| compound | system | method | remark | result |
|---|---|---|---|---|
| HCOOH* → COOH* + H* on Mo(110) precovered with 5.3 Cl/nm² | supercell area of 1.12 nm² | harmonic transition-state theory on rev-vdW-DF2 | this method missed its lab check on clean surfaces' barriers; the layer rearranges into a higher form than its reference, and a lower one may exist; the barrier may be too high, as the path starts above the reactants' lowest state | log10 k_fwd (s⁻¹) at 200 °C 10.5; log10 k_fwd (s⁻¹) at 300 °C 11.0; log10 k_fwd (s⁻¹) at 400 °C 11.3 |
| reaction Ru(EtCp)* + O* → Ru* + cyclo[C(CH2CH3)(O)CHCHCHCH]* on Ru(0001) | - | harmonic transition-state theory on optB88-vdW//rev-vdW-DF2 | the same calculation in rev-vdW-DF2 missed its lab check on barriers; only an estimate, as no saddle converged | log10 of the forward rate constant in site⁻¹ s⁻¹ at 200 °C and unit coverages -12.0; log10 of the forward rate constant in site⁻¹ s⁻¹ at 300 °C and unit coverages -7.8; log10 of the forward rate constant in site⁻¹ s⁻¹ at 400 °C and unit coverages -4.9; common logarithm of the rate constant of the back reaction in s⁻¹ per site, at 300 °C and unit coverages 7.2 |